Computed values

Crystal	Space group	System	Functional	Remark	Result
ferroelectric LiTaO3	R3c	interstitial As	r2SCAN with HSE06 band edges	a lower state may be missing; the host's gap is unsure	transition level (−/3−) above E$_v$ 4.53 eV; transition level (−/3−) below E$_c$ 0.91 eV
clean monoclinic WO$_3$(001) substrate after H$_2$O adsorption	-	intact molecule, surface coverage 0.92 nm^-2	rev-vdW-DF2//r2SCAN+rVV10	-	electronic adsorption energy ΔE$_{ads}$, exothermic negative -1.06 eV
the reaction CCHCHC* → CHCHC* + C* on Ru(0001)	-	-	rev-vdW-DF2	-	d$_{TS}$(C–C) of the breaking bond 2.00 Å; ν$_{imag}$ of the transition state (magnitude, slab frozen) 451 1/cm; Bader charge on the adsorbate in the transition state (net) -1.14 e; ΔZPE‡ (forward) -0.06 eV
reaction 2 Al(CH3CH(CH2)CH3)3(g) + Cu(acac)2(g) → CuAl2(s) + 2 Hacac(g) + 6 CH3C(CH2)CH3(g) + 2 H2(g)	-	Hacac: acetylacetone (enol), acac: acetylacetonate	rev-vdW-DF2	this method missed its lab check, putting depositions too far uphill	ΔE$_{elec}$ of reaction 2.39 eV; thermodynamic driving force as ΔG of reaction at 200 °C, each gas at 1 bar -3.42 eV; thermodynamic driving force as ΔG of reaction at 300 °C, each gas at 1 bar -4.48 eV; thermodynamic driving force as ΔG of reaction at 400 °C, each gas at 1 bar -5.53 eV
HfO2/SiO2 on Si(110)	-	O atom (bonded to 2 Si at 1.63 Å with an angle of 135°; 1.6 Å into the amorphous SiO2 from the Si/SiO2 interface at the channel's upper face) in a stack	r2SCAN ΔSCF on HSE06 geometries	atoms' shifts narrowly missed their lab check; one small model of the interface	O 1s BE shift (vs. mean line inside the a-SiO$_2$ on top of the channel) -0.57 eV
In$_2$O$_3$ (amorphous)	-	O atom (bonded to 4 In; 3.32 Å from the defect) at an O vacancy (charge 0; the missing O was bonded to 3 In; nearest metals In at 1.9 Å, In at 2.4 Å, In at 3.1 Å, In at 3.7 Å and In at 3.8 Å)	r2SCAN meta-GGA	such values missed their lab check; a learned potential made the glass; the structure isn't a minimum in HSE06; it may ionize in a larger cell; includes a lasting rearrangement of the glass	nuclear quadrupole coupling constant C_Q of ¹⁷O -2.41 MHz; η$_Q$ 0.52
InGaZnO4 (R3m) with Si on 11.1% of the Zn sites (1.4×10²¹ cm⁻³)	-	crystal with Ga and Zn in separate layers, periodic array of neutral dopants, at the undoped r2SCAN lattice, no spin-orbit coupling	r2SCAN meta-GGA	the same calculation in HSE06 missed its lab check	conductivity effective mass along c (pristine host, rigid-band model, same electron density) 1.01 m₀; free-carrier optical mass for light polarized perpendicular to c (rigid-band host, equal electron concentration) 0.540 m₀
the gas-phase dissociative electron attachment e⁻ + CF3NF2 → NF2CF2 + F⁻	-	parent molecule: pentafluoromethylamine	r2SCAN-D4//ωB97X-D3(BJ)	not checked against measurements	E$_{th}$ (thermochemical, 0 K) 1.94 eV
reaction MoHCp(CO)3(g) + 1/4 CH3CH2OH(g) → Mo(s) + 13/8 CH2CHCCH(g) + 1/4 CH3CHO(g) + 3/2 CO2(g)	-	-	CCSD(T) with measured sublimation enthalpies	-	Δ$_r$H(298 K) 2.46 eV
interstitial F in amorphous In-Ga oxide (In:Ga = 2:1)	-	at a site where it rests at charge -1 as a fluoride ion, with F bonded to Ga at 2.11 Å, In at 2.16 Å, In at 2.22 Å, Fermi level at the conduction band minimum, against ½F2	HISS	a learned potential made the glass; not checked against measurements; one site in one model	E$_f$ (q = -1) -3.24 eV
C at the coincidence interface of Mo(110) with Ti(0001)	-	one solute atom per 1.05 nm², matched at 15:14 surface cells, rotated by 0.4°, Ti strained by 1.4% and -0.6%	r2SCAN meta-GGA	not checked against measurements; an idealized interface, with no sites tried inside the Ti; the partner has distorted; the host has moments that may be an artifact	free-surface segregation energy from an interstitial site in bulk Mo (negative if bound) (solute on the Ti fracture surface) -2.08 eV
low quartz (SiO$_2$)	-	zirconium-for-silicon substitution paired with a hydrogen interstitial, q = +1	r2SCAN meta-GGA	such values missed their lab check; the frozen core may make Si's shifts 10 to 20% too large	initial-state ΔBE(Si 2p) vs. defect-free crystal (single atom at r = 2.6 Å from defect center) 1.42 eV; initial-state ΔBE(Si 2p) vs. defect-free crystal (single atom at r = 3.6 Å from defect center) 0.59 eV; silicon 2p initial-state core-level shift (CLS) in binding energy with respect to the pristine crystal, for the one atom with the lower value among 2 inequivalent types 3.9 Å from the center of the defect 0.84 eV; initial-state ΔE$_B$(Si 2p) w.r.t. perfect crystal (one atom at r = 3.9 Å from defect center, higher-valued of 2 site types at this r) 0.91 eV; initial-state ΔBE(Si 2p) vs. defect-free crystal (single atom at r = 4.1 Å from defect center) 0.58 eV; initial-state ΔBE(Si 2p) vs. defect-free crystal (single atom at r = 4.3 Å from defect center) 0.92 eV
CF$_3$C(O)$_2$CHC(CF$_3$)O* → CHC(CF$_3$)O* + CF$_3$C(O)O* on Cu(111)	-	-	optB88-vdW//rev-vdW-DF2	not checked against measurements	Δ$_r$E for separately adsorbed species -0.31 eV
the reaction SiHF* → SiF* + H* on Si-terminated IrSi(011) (axes b < a < c)	-	-	rev-vdW-DF2	this method missed its lab check	forward barrier E$_a$,fwd, referenced to the adsorbed reactant 0.52 eV
4H-SiC	P63mc	F on C's site next to interstitial O, in its lowest form at each charge	HSE06 hybrid DFT	not checked against measurements	donor level (+/0) above E$_v$ 2.78 eV; pressure coefficient of the (+1/0) charge transition level with respect to the valence band edge 5 meV/GPa; pressure coefficient of the (+1/0) transition level relative to the conduction band, as depth below the CBM -2 meV/GPa
pristine monoclinic HfO$_2$($\bar{1}$11)	-	F atom (bonded to W, and to Hf of the surface; one of 2 alike) of intact adsorbed WF6, surface concentration Γ = 0.76 nm⁻²	r2SCAN ΔSCF on r2SCAN+rVV10 geometries	its lab check passed, but had no case like this; at best metastable, as a reacted form is lower	BE(F 1s) relative to E$_{vac}$ of the surface prior to adsorption (single-line experimental calibration) 690.26 eV
a single Ru adatom on Os(0001)	-	-	r2SCAN+rVV10	this method missed its lab check on metal adatoms; functionals disagree on its spin	adsorption energy relative to the free atom (negative = bound) -5.634 eV
AcBbA BcCaB-stacked α-In$_2$Se$_3$ bilayer with the fourfold-coordinated sides facing inward	-	stacking listed bottom to top, anions in uppercase, under an out-of-plane electric field D/ε0, positive pointing up, fixed atomic positions, step = top minus bottom vacuum potential, excluding the drop of the applied field itself	rev-vdW-DF2	not checked against measurements	potential jump in a -2 V/nm applied perpendicular field -3479.2 mV; potential jump in a -1 V/nm applied perpendicular field -1744.5 mV; potential jump in a -0.4 V/nm applied perpendicular field -704.1 mV; potential jump in a 0 V/nm applied perpendicular field -10.5 mV; potential jump in a 0.4 V/nm applied perpendicular field 683.1 mV; potential jump in a 1 V/nm applied perpendicular field 1723.6 mV
a-InGaZnO (In:Ga:Zn = 1:4:1)	-	Ga atom (with a share of the trapped electrons; neighbours O at 1.84, 1.85 and 1.97 Å; nearest metal Ga at 2.46 Å; 1.34 Å from the defect) at an O vacancy (charge 0; the missing O was bonded to 1 In and 2 Ga; nearest metals Ga at 1.3 Å, Ga at 1.6 Å, In at 2.2 Å, In at 3.4 Å and Ga at 3.4 Å)	HSE06 ΔSCF on r2SCAN geometries	not checked against measurements; a learned potential made the glass	Ga 2p XPS binding energy shift vs. the mean over Ga atoms in the defect-free film -0.44 eV
Al atom dissolved interstitially in amorphous La$_2$O$_3$	-	charge state +3, averaged over cells	r2SCAN meta-GGA	not checked against measurements; a learned potential made the glass; may be too low, as a lower state was found; a lower path may be missing	migration energy barrier to a distance of 10 Å, referenced to the lowest site 5.83 eV
cleavage of the In–Sb bond by aqueous OH⁻ in the InCl$_2$(H$_2$O)-SbH$_2$ cluster model of InSb	-	hydrolysis reaction, 3 additional explicit waters, etchant concentration 1 mol/L	LC-ωPBE-D3(BJ)/SMD//B3LYP-D4	this method missed its lab check; the change with temperature is unreliable; the metal has fewer neighbors than in many solids, so may react far more easily than its film; the metal may hold too few waters; ωB97M-V's barriers on metals are below measured ones	base-10 logarithm of the per-bond Eyring rate in s⁻¹ at 80 °C and an etchant concentration of 1 mol L⁻¹ -5.0
Ga/F co-substituted polar orthorhombic Hf$_{0.5}$Zr$_{0.5}$O$_2$, Ga at 3.12% of the cation sublattice and F at 1.56% of the anion sublattice	-	zero stress, single Zr$_{16}$Hf$_{15}$GaO$_{63}$F SQS, homogeneous polarization switching via the tetragonal phase	HSE06 on r2SCAN+rVV10 geometries	-	calculated band gap E$_g$ (at the transition state) 5.9 eV
InGaZnO$_4$ (amorphous, low density, 5.53 g/cm³)	-	O atom (bonded to 2 In and 1 Ga; 3.88 Å from the defect) at interstitial H (charge -1; as H on metal; nearest metals Zn at 1.7 Å, Zn at 1.7 Å, Ga at 3.3 Å, Zn at 3.5 Å and In at 3.7 Å)	LAK on r2SCAN geometries	such values missed their lab check; a learned potential made the glass; usually not the lowest form at this charge	nuclear quadrupole coupling constant C_Q of ¹⁷O 5.45 MHz
Ge(GeH$_3$)(SiH$_3$)(OH)-SiH$_3$ + H$_2$O$_2$ reaction in water (Ge–Si bond oxidation, cluster model of SiGe)	-	stepwise oxidation mechanism, 3 additional explicit waters, etchant concentration 1 mol/L	ωB97M-V/SMD//B3LYP-D4	this method missed its lab check	G(reactant complex) − G(separated reactants) at 25 °C 20.0 kJ/mol; relative Gibbs free energy of TS1 (Si-O bond forming and 2 H transfers, 25 °C, separated reactants set to zero) 85.0 kJ/mol; free energy at 25 °C of the 1st intermediate, before bond scission, taking the separated reactants as zero 45.9 kJ/mol; G$_{rel}$ of Int2 (bond cleaved without replacement, T = 25 °C, isolated reactants as zero) 43.9 kJ/mol; Gibbs energy of the third transition state relative to the separated reactants (Ge-O forms and O-O breaks, 25 °C) 73.9 kJ/mol; G(product complex) − G(separated reactants) at 25 °C -427.3 kJ/mol